At the DFT-HSE06 level, AlInSbBi (Pmm2) shows an E_form of -0.1 eV atom⁻¹.

According to BLYP, WRuAg2 (Cmcm) (remark: doubtful: it includes the strain energy of another functional's geometry) has an E_form of 0.6 eV atom⁻¹.

According to AM05, L12 TiNi3 (Pm-3m) has an E_form of -0.5 eV atom⁻¹. Experiment gives TiNi3 (hexagonal, P63/mmc) a formation enthalpy of -33.5 kcal/mol (298 K).

According to DFT-PBEsol, CuAgCdGeS3Se (P1) has an E_form of -0.4 eV atom⁻¹.

At the r2SCAN+SOC level, Hf3TiC2N2 (P4/mmm) shows an E_form of -1.5 eV atom⁻¹.

At the DFT (LDA) level, BaMg3 (P63/mmc) (remark: doubtful: it includes the strain energy of another functional's geometry) shows an E_form of 0.0 eV atom⁻¹.

According to DFT-HSE06, KNaAl2Si2 (P4mm) (remark: doubtful: it includes the strain energy of another functional's geometry) has an E_form of -0.1 eV atom⁻¹.

According to RPA@r2SCAN, Ta4Nb2Mo (Cmmm) has an E_form of 0.1 eV atom⁻¹.

According to DFT-PBEsol, NbZn2Ga (P4/mmm) has an E_form of -0.3 eV atom⁻¹.

At the PET-OMat-S+D3(BJ) (machine-learned potential) level, Sc4Ga3N7 (Immm) shows an E_form of -1.3 eV atom⁻¹.

At the DFT (LDA) level, WMoPt2 (I4/mmm) shows an E_form of -0.3 eV atom⁻¹.

According to r2SCAN+rVV10, HfMoCo4 (F-43m) (remark: doubtful: a missing or small moment may come from starting with too little spin, or none) has an E_form of 0.0 eV atom⁻¹.